LAK ΔSCF on r2SCAN geometries gives a hydroxyl's O at an O vacancy holding two H (charge +2) in amorphous InGaZnO_x (In/Ga/Zn molar ratio 3/1/1) (remark: a learned potential made the glass; without the cell's charged background, about 0.2 eV higher per unit of positive charge; some sites include a lasting rearrangement of the glass) an average O 1s chemical shift from the mean oxygen binding energy in the defect-free film (8 sites) of 1.60 eV, an O 1s binding energy minus its mean over O atoms in the defect-free film, lowest of 8 sites of 0.67 eV and a ΔBE(O 1s) relative to the O mean in the defect-free film (max of 8 sites) of 2.15 eV.
r2SCAN+rVV10 gives the etch step (*N)3Si(NH2) + HCl(g) → (*N)2SiCl(NH2) + *NH (HCl breaking the Si-N back bond) on NH2/NH-terminated β-Si3N4(10-10) (4.5 NH2/nm², 4.5 NH/nm²) (periodic slab with a lateral area of 1.32 nm²) (remark: the saddle covers only a later part of the step) a zero-point correction to the barrier measured from the separated reactants of 0.14 eV.
r2SCAN on r2SCAN+rVV10 geometries gives the reaction In-O + HCl → In-Cl + H-O of one molecule with one In-O bond in amorphous phase of InGaZnO4 (typical In–O bond of 2.15 Å, with 5 O around the attacked In and 1 Ga, 1 Zn and 2 In on the leaving O, at angles of 105°, 106° and 120° to the bond) (remark: the same calculation in r2SCAN+rVV10 missed its lab check on reaction energies; a learned potential made the glass; other bonds change too; the search is unsure in glasses with a metal; the molecule falls apart with no barrier) a ΔE_rxn (vs. free molecule + empty glass, negative = favourable) of 1.31 eV.
GGA-PBEsol gives the band of the Si-Cl stretch of Cl bonded to Si (mixed with the symmetric Ru-Si stretch of Si bonded to Cl and three Ru; one mode per cell) at the reacting site before the step SiH2Cl* → SiH2* + Cl* (earlier: SiH2Cl2 dissociates at its bond to Cl) on bare Ru(0001) (1.0 nm² cell) (remark: two H had left the Si atom beforehand, which the equation doesn't show) an average length of the stretching bonds of 2.045 Å.
binary-encounter-Bethe (BEB) theory on G0W0 levels//ωB97X-D3(BJ) predicts that gaseous Mg(NMe2) (name: (dimethylamido)magnesium) (remark: not checked against measurements) has a kiz (Maxwellian, Te = 2 eV) of 1.3e-15 m³/s, a kiz (Maxwellian, Te = 3 eV) of 6.7e-15 m³/s, a kiz (Maxwellian, Te = 5 eV) of 2.9e-14 m³/s and a kiz (Maxwellian, Te = 10 eV) of 1.1e-13 m³/s.
r2SCAN on HSE06 geometries gives Mo on Ga's site in wurtzite GaN (P63mc) (charge +2, spin 1/2, about Cs symmetry, nucleus: Ga with 4 N at 1.92 to 2.03 Å, 3.27 Å from the atom with the most spin) a CQ(⁶⁹Ga) of 30.9 MHz and a N↑ − N↓ in the atom's Voronoi cell of 0.002 electrons.
HSE predicts that the polar Pca2₁ phase of Hf0.25Zr0.75O2 with 3.12 cat.% Si (stress-free, one Zr24Hf7SiO64 SQS, monodomain, 1 = long axis, 3 = polarization direction with fluorite as the nonpolar reference) (remark: not checked against measurements) has an elastic stiffness C44 of 83 GPa, an elastic stiffness C55 of 64 GPa and an elastic stiffness C66 of 108 GPa.
LC-ωPBE-D3(BJ)/SMD//B3LYP-D4 gives the aqueous oxidation of the Si-Si bond of SiF3-Si(SiH3)2GeH3 (a cluster model of SiGe) by HO2⁻ (3 further explicit waters, etchant at 1 mol/L, multistep oxidation) (remark: this method missed its lab check; the change with temperature is unreliable) a common logarithm of the transition-state theory (TST) rate per bond per second in 1 molar etchant at 80 °C of 4.4.
r²SCAN predicts that Ti migration by the vacancy mechanism in TaB2 (P6/mmm) (on Ta's site, paired with a vacancy of Ta) (remark: not checked against measurements; the ideal crystal is unstable in this method; activation energies built on it missed their lab check) has a migration barrier within the (001) plane of 6.28 eV, an upper-bound activation energy for migration in three dimensions of 8.49 eV and a maximum saddle-point energy of the dopant-moving jumps, with the lowest dopant–vacancy pair as zero of 5.20 eV.
r2SCAN on r2SCAN+rVV10 geometries predicts that a C atom (bonded to H, 2 C and Hf) of intact adsorbed HfCp(NMe2)3 on clean Ir(111) (θ = 0.98 nm⁻²) (remark: partly dissociated, with a bond stretched by over 18%) has a Bader charge on C in the ground state of -0.14 e, a Bader atomic charge q(C) in the core-hole final state, hole charge counted of -1.30 e and a ΔN_Bader of the adsorbate (core-hole state minus ground state, overestimates charge transfer) of 0.86.
transition-state theory on r2SCAN+rVV10 gives one H2 molecule in amorphous phase of CaMgSi2O6 (at one cell's bottleneck, in a ring of 1 Ca, 2 Mg, 2 Si and 5 O atoms, centred 1.73 Å from the nearest atom of the undisturbed glass, closest contact H to O 1.81 Å) (remark: not checked against measurements; a learned potential made the glass; uncertain by an order of magnitude or more; a real film may be far more permeable) a log10 of that cell's dilute-gas permeability in mol/(m s Pa) at 25 °C of -39.7, a log10 of that cell's dilute-gas permeability in mol/(m s Pa) at 200 °C of -30.1, a log10 of that cell's dilute-gas permeability in mol/(m s Pa) at 400 °C of -25.3 and a log10 of that cell's dilute-gas permeability in mol/(m s Pa) at 900 °C of -20.4.
r2SCAN on r2SCAN+rVV10 geometries gives a surface O atom (bonded to H and 2 Hf, and to Sn of the adsorbate; 0.3 Å above the adsorbate-free surface's top heavy atom) beside reacted Sn(NMe2)4 (turned into C8H25N4Sn (with H from the slab, on Hf and O)) on hydroxylated (001) face of monoclinic-phase HfO2 bearing 7.6 bridging OH groups per square nanometer (θ = 0.95 nm⁻²) (remark: other products may be lower) a Bader charge on O in the ground state of -1.34 e and a Bader atomic charge q(O) in the core-hole final state, hole charge counted of -0.85 e.